Simulation summary

crystal; symmetry; theory; formation energy from the elements [eV/atom]
GaNi6Ca2C; R-3m; PBEsol; -0.27